DFT results

| formula | case | method | remark | result |
|---|---|---|---|---|
| a-Zr0.1818Al0.1818O0.6364 | N_i | HSE06 hybrid DFT | this method failed its lab check; a learned potential made the glass | SD of the (+1/0) level above E_V over sites 0.61 eV; SD of the (0/-1) level above E_V over sites 0.29 eV; SD of the (-1/-2) level above E_V over sites 0.29 eV; SD of the (-2/-3) level above E_V over sites 0.26 eV; SD of the (+1/-1) level above E_V over sites 0.36 eV; SD of the (-1/-3) level above E_V over sites 0.11 eV |
| a-Ti0.3333O0.6667 | Ga_Ti | HSE06 hybrid DFT | this method failed its lab check; a learned potential made the glass; the carrier often lies away from the defect | SD of the (0/-1) level above E_V over sites 0.09 eV; SD of the (-1/-2) level above E_V over sites 0.09 eV; SD of the (-2/-3) level above E_V over sites 0.13 eV; SD of the (-1/-3) level above E_V over sites 0.09 eV |
| a-Al0.4286N0.1429O0.4286 | Va_O | HSE06 hybrid DFT | this method failed its lab check in oxides; a learned potential made the glass; often metastable | SD of the (0/-1) level above E_V over sites 0.44 eV; SD of the (-1/-2) level above E_V over sites 0.30 eV; SD of the (0/-2) level above E_V over sites 0.31 eV |
| a-In0.1429Ga0.1429Zn0.1429O0.5714 | Re_Ga | HSE06 hybrid DFT | this method failed its lab check; a learned potential made the glass; only 2 of 6 sites gave a value | SD of the (0/-1) level above E_V over sites 0.06 eV; SD of the (+1/-1) level above E_V over sites 0.15 eV |
| a-Al0.5N0.5 | Gd_Al | HSE06 hybrid DFT | this method failed its lab check in oxides; a learned potential made the glass; the carrier often lies away from the defect | SD of the (+1/0) level above E_V over sites 0.27 eV; SD of the (0/-1) level above E_V over sites 0.30 eV |
| a-Hf0.1667Si0.1667O0.6667 | Mo_Si | HSE06 hybrid DFT | this method failed its lab check; a learned potential made the glass | SD of the (+2/+1) level above E_V over sites 0.30 eV; SD of the (+1/0) level above E_V over sites 0.08 eV; SD of the (0/-1) level above E_V over sites 0.34 eV |
| a-Si0.3636N0.1818O0.4545 | Cu_i | HSE06 hybrid DFT | this method failed its lab check in oxides; a learned potential made the glass; HSE06 spreads holes too much in silica; often metastable | SD of the (+2/+1) level above E_V over sites 0.26 eV |
| a-Si0.3333O0.6667 | O_i | HSE06 hybrid DFT | this method failed its lab check; a learned potential made the glass; HSE06 spreads holes too much in silica | SD of the (+1/0) level above E_V over sites 0.11 eV; SD of the (0/-1) level above E_V over sites 0.19 eV; SD of the (-1/-2) level above E_V over sites 0.44 eV; SD of the (0/-2) level above E_V over sites 0.21 eV |
| a-Y0.4O0.6 | O_i | HSE06 hybrid DFT | this method failed its lab check; a learned potential made the glass | SD of the (0/-1) level above E_V over sites 0.26 eV; SD of the (-1/-2) level above E_V over sites 0.31 eV; SD of the (0/-2) level above E_V over sites 0.22 eV |
| a-La0.4O0.6 | Ga_La | HSE06 hybrid DFT | this method failed its lab check; a learned potential made the glass | SD of the (0/-1) level above E_V over sites 0.27 eV; SD of the (-1/-2) level above E_V over sites 0.49 eV; SD of the (0/-2) level above E_V over sites 0.19 eV |
| a-Hf0.3333O0.6667 | Sr_Hf | HSE06 hybrid DFT | this method failed its lab check; a learned potential made the glass | SD of the (0/-1) level above E_V over sites 0.30 eV; SD of the (-1/-2) level above E_V over sites 0.23 eV; SD of the (0/-2) level above E_V over sites 0.22 eV |
| a-Al0.4O0.6 | Te_Al | HSE06 hybrid DFT | this method failed its lab check; a learned potential made the glass | SD of the (+3/+2) level above E_V over sites 0.58 eV; SD of the (+2/+1) level above E_V over sites 0.46 eV; SD of the (+1/0) level above E_V over sites 0.38 eV; SD of the (+3/+1) level above E_V over sites 0.49 eV |
| amorphous Si2N2O | Sn on Si's site | HSE06 hybrid DFT | this method failed its lab check in oxides; a learned potential made the glass; the carrier often lies away from the defect | SD of the (+1/0) level above E_V over sites 0.30 eV |
| amorphous Ta2O5 | interstitial Br | HSE06 hybrid DFT | this method failed its lab check; a learned potential made the glass | SD of the (+1/0) level above E_V over sites 0.46 eV; SD of the (0/-1) level above E_V over sites 0.32 eV; SD of the (+1/-1) level above E_V over sites 0.22 eV |
| a-Nb0.2857O0.7143 | Ag_Nb | HSE06 hybrid DFT | this method failed its lab check; a learned potential made the glass | SD of the (-2/-4) level above E_V over sites 0.10 eV; SD of the (0/-3) level above E_V over sites 0.11 eV; SD of the (-1/-4) level above E_V over sites 0.10 eV |
| a-Sc0.4O0.6 | Na_i | HSE06 hybrid DFT | this method failed its lab check; a learned potential made the glass; the carrier often lies away from the defect | SD of the (+1/0) level above E_V over sites 0.12 eV |